Computed values

formula; space group; theory; Hill shear modulus [GPa]; VRH Young's modulus [GPa]; ν (Hill average); longitudinal sound velocity v_l (polycrystalline) [km s⁻¹]; polycrystalline transverse sound velocity [km s⁻¹]; Θ_D (elastic) [K]
MgSiAs2 (magnesium silicon arsenide); Pna21, No. 33; PET-OMat-S (machine-learned potential); 27.40; 70.89; 0.294; 5.199; 2.811; 322.8